DFT results

1. pristine Mo(110), reaction MoO2Cl2 → MoO2Cl* + Cl* at a full inhibitor layer of 1,3-dimethylimidazol-2-ylidene (bound by IMe → C5H7N2* + ½ H2; 2.6 per nm²), less one molecule per cell,, 1.54 nm² supercell, gas pressure 10 Pa: transition-state theory on r2SCAN+rVV10 (remark: not checked against measurements; a structure isn't fully relaxed; from a constrained structure, not a true saddle; its electronic state is in doubt; the product can fall back, so it assumes a further step that takes 1 s; with estimated vibrations) log10 of the net rate per site in s⁻¹ at 250 °C, ignoring competing reactions -6.8, log10 of the net rate per site in s⁻¹ at 400 °C, ignoring competing reactions -5.3, log10 of the net rate per site in s⁻¹ at 550 °C, ignoring competing reactions -4.3
2. methylated amorphous SiO2 with 2.8 × 10¹⁴ Si-CH3/cm² and 1.4 × 10¹⁴ OH/cm² (SiOCH model), reaction O-[C3H9Si]* + TaCl5 → O-TaCl4* + [C3H9Si]Cl at a full inhibitor layer of (dimethylamino)trimethylsilane (bound by SiMe3(NMe2) + H* → SiC3H9* + C2H7N; 0.7 per nm²), 1.45 nm² supercell, gas pressure 10 Pa: transition-state theory on HSE06-D3(BJ)//r2SCAN+rVV10 (remark: not checked against measurements; one patch of a glass that a learned potential made; the slab may have a lower form; with estimated vibrations) log10 of the net rate per site in s⁻¹ at 250 °C, ignoring competing reactions -12.2, log10 of the net rate per site in s⁻¹ at 400 °C, ignoring competing reactions -9.6, log10 of the net rate per site in s⁻¹ at 550 °C, ignoring competing reactions -8.0
3. pristine Ru(0001), reaction HfCp(NMe2)3 → Hf(C5H5)(NMe2)2* + NMe2* (HfCp(NMe2)3 = (cyclopentadienyl)tris(dimethylamido)hafnium) at a full inhibitor layer of HCOOH (bound by HCOOH → CHO2* + ½ H2; 7.6 per nm²), less one molecule per cell,, 1.57 nm² supercell, gas pressure 10 Pa: transition-state theory on r2SCAN+rVV10 (remark: not checked against measurements; an unconfirmed saddle; the inhibitors move aside, over an unknown barrier; with estimated vibrations) log10 of the net rate per site in s⁻¹ at 150 °C, ignoring competing reactions -17.2, log10 of the net rate per site in s⁻¹ at 250 °C, ignoring competing reactions -15.3, log10 of the net rate per site in s⁻¹ at 350 °C, ignoring competing reactions -13.9
4. amorphous Al2O3 with 7.2 OH/nm², reaction Mo(CO)6 → Mo(CO)5* + CO at a full inhibitor layer of 1,2,4-triazole (bound by triazole + OH* → C2H2N3* + H2O; 2.7 per nm²), less one molecule per cell,, 1.11 nm² supercell, gas pressure 10 Pa: transition-state theory on optB88-vdW//r2SCAN+rVV10 (remark: not checked against measurements; one patch of a glass that a learned potential made; the slab has a lower form; with estimated vibrations) log10 of the net rate per site in s⁻¹ at 150 °C, ignoring competing reactions -6.2, log10 of the net rate per site in s⁻¹ at 250 °C, ignoring competing reactions -5.0, log10 of the net rate per site in s⁻¹ at 350 °C, ignoring competing reactions -4.3